Calculated properties

Formula; Symmetry; System; Theory; Remark; Result
tetradymite-type Bi2SeTe2; R-3m; sheet, 3 layers; r2SCAN+D3(BJ); -; "mean NN distance 3.051 Å; z_max − z_min of the atomic positions 27.81 Å; avg. interlayer spacing 10.30 Å"
Y3ICl2; -; sheet; r2SCAN; -; "mean NN distance 2.819 Å; z_max − z_min of the atomic positions 7.290 Å; unit-cell edge length a 6.627 Å; average nearest-neighbor distance around Cl (CN = 3) 2.756 Å; average nearest-neighbor distance around I (CN = 3) 3.145 Å"
orthorhombic CoNi2Si6; Immm, No. 71; (100) face, 7.6 Å thick; r2SCAN; -; "mean NN distance 2.302 Å; film thickness measured between the outermost atomic centers 5.759 Å; closest atom–atom distance 2.253 Å"
bct In; -; (101) face, 8.1 Å thick; PBEsol; -; "mean NN distance 3.254 Å; film thickness measured between the outermost atomic centers 5.305 Å"
rhombohedral In2CO; R3m, No. 160; (11-20) face, 7.4 Å thick; PBE; -; "mean NN distance 2.150 Å; film thickness measured between the outermost atomic centers 6.126 Å; closest atom–atom distance 2.100 Å"
tetragonal LiFeP; P4/nmm, No. 129; (100) face, 3.6 Å thick; PBEsol; doubtful; "mean NN distance 2.275 Å; film thickness measured between the outermost atomic centers 1.956 Å; closest atom–atom distance 2.136 Å"
orthorhombic LiGaS2; -; (100) face, 16.4 Å thick; PBEsol; -; "mean NN distance 2.287 Å; film thickness measured between the outermost atomic centers 14.73 Å; closest atom–atom distance 2.196 Å"
ZnO; -; (10-10) face, 11.4 Å thick; PBE; -; "mean NN distance 1.941 Å; film thickness measured between the outermost atomic centers 9.445 Å; closest atom–atom distance 1.863 Å"
WRuN; P4/nmm; (100) surface, 5.6 Å film; r2SCAN; -; "mean NN distance 2.045 Å; film thickness measured between the outermost atomic centers 4.862 Å; closest atom–atom distance 1.905 Å"
Cs3K2Cl5; P4/mmm; (110) surface, 8.6 Å film; PBE; -; "mean NN distance 3.385 Å; film thickness measured between the outermost atomic centers 6.085 Å; closest atom–atom distance 3.164 Å"
cubic YB6; Pm-3m, No. 221; (111) face, 9.5 Å thick; PBE; -; "mean NN distance 1.799 Å; film thickness measured between the outermost atomic centers 7.790 Å; closest atom–atom distance 1.610 Å"
CrSi2-type NbGe2; -; (0001) face, 9.1 Å thick; PBE; -; "mean NN distance 2.641 Å; film thickness measured between the outermost atomic centers 7.093 Å; closest atom–atom distance 2.592 Å"
Sb; -; (0001)-oriented film, ~7 Å thick, outermost Sb replaced by Sn; PBEsol; -; "mean NN distance 2.865 Å; z_max − z_min of the atomic positions 5.203 Å; minimum distance d_min from a substitution site to any atom in the rest of the slab 2.865 Å"
ZrSnS2Se2; P2/m; sheet, 1 layer; PBE+D3(BJ); -; "mean NN distance 2.619 Å; z_max − z_min of the atomic positions 3.321 Å; unit-cell edge length a 3.653 Å; lattice parameter b 6.540 Å"
C54 TiSi2; -; (001) face, 6.4 Å thick; PBE; -; "mean NN distance 2.546 Å; film thickness measured between the outermost atomic centers 4.327 Å; closest atom–atom distance 2.523 Å"
trigonal InGa2P2Sb; P3m1, No. 156; (11-20) face, 4.1 Å thick; PBEsol; -; "mean NN distance 2.392 Å; film thickness measured between the outermost atomic centers 3.312 Å; closest atom–atom distance 2.286 Å"
orthorhombic Cd3SeS2; Cmc21, No. 36; (110) face, 12.6 Å thick; r2SCAN; -; "mean NN distance 2.531 Å; film thickness measured between the outermost atomic centers 10.97 Å; closest atom–atom distance 2.463 Å"
cubic PtSnSe; P213, No. 198; (001) face, 9.5 Å thick; PBE; -; "mean NN distance 2.523 Å; film thickness measured between the outermost atomic centers 7.936 Å; closest atom–atom distance 2.435 Å"
orthorhombic PtPd2Ni3Si3; Amm2, No. 38; (010) face, 10.5 Å thick; PBEsol; -; "mean NN distance 2.325 Å; film thickness measured between the outermost atomic centers 9.137 Å; closest atom–atom distance 2.270 Å"
monoclinic CdSnO3; C2/m, No. 12; (001) face, 21.1 Å thick; PBEsol; -; "mean NN distance 2.060 Å; film thickness measured between the outermost atomic centers 20.02 Å; closest atom–atom distance 2.003 Å"
In3TeSeS; P3m1; (11-20) surface, 4.1 Å film; PBEsol; -; "mean NN distance 2.677 Å; film thickness measured between the outermost atomic centers 2.962 Å; closest atom–atom distance 2.508 Å"
monoclinic Sn3SSe5; Cm, No. 8; two-dimensional (2D) nanosheet, 1 monolayer; r2SCAN+D3(BJ); -; "mean NN distance 2.665 Å; z_max − z_min of the atomic positions 3.201 Å; unit-cell edge length a 3.797 Å; lattice parameter b 19.69 Å"
monoclinic GaAl3PAs3; Cm, No. 8; (010) face, 4.0 Å thick; PBE; -; "mean NN distance 2.371 Å; film thickness measured between the outermost atomic centers 2.589 Å; closest atom–atom distance 2.304 Å"
MgZnO2; C2/m; (010) surface, 6.0 Å film; PBEsol; -; "mean NN distance 1.995 Å; film thickness measured between the outermost atomic centers 4.723 Å; closest atom–atom distance 1.965 Å"
orthorhombic Ti3MoN2; Imm2, No. 44; (100) face, 6.2 Å thick; r2SCAN; -; "mean NN distance 2.008 Å; film thickness measured between the outermost atomic centers 4.476 Å; closest atom–atom distance 1.955 Å"
Ag2O; -; (111)-oriented film, ~8 Å thick, outermost O replaced by Se; LDA; -; "mean NN distance 2.093 Å; z_max − z_min of the atomic positions 8.236 Å; minimum distance d_min from a substitution site to any atom in the rest of the slab 2.405 Å"
trigonal Cu2Sb2Se5; P-3m1, No. 164; two-dimensional (2D) nanosheet, 2 ML; PBE+D3(BJ); -; "mean NN distance 2.660 Å; z_max − z_min of the atomic positions 27.59 Å; avg. interlayer spacing 15.09 Å"
tetragonal MnNi2; I4/mmm, No. 139; (110) face, 3.7 Å thick; PBE; -; "mean NN distance 2.401 Å; film thickness measured between the outermost atomic centers 2.145 Å; closest atom–atom distance 2.347 Å"
orthorhombic AgInCuSn; Pmn21, No. 31; (100) face, 4.1 Å thick; PBEsol; -; "mean NN distance 2.605 Å; film thickness measured between the outermost atomic centers 2.313 Å; closest atom–atom distance 2.557 Å"
GaSb; -; (110) face, 4.3 Å thick; LDA; -; "mean NN distance 2.575 Å; film thickness measured between the outermost atomic centers 2.707 Å; closest atom–atom distance 2.575 Å"
tetragonal WGeSi; I4mm, No. 107; (110) face, 4.6 Å thick; PBE; -; "mean NN distance 2.542 Å; film thickness measured between the outermost atomic centers 3.029 Å; closest atom–atom distance 2.488 Å"
tetragonal Hf2ZrCN2; I4/mmm, No. 139; (001) face, 6.9 Å thick; PBE; -; "mean NN distance 2.244 Å; film thickness measured between the outermost atomic centers 4.770 Å; closest atom–atom distance 2.189 Å"